DFT results

According to DFT-PBEsol, Mo$_{2}$RuTe$_{4}$ (space group P-1) has an energy of formation of -0.32 eV/atom.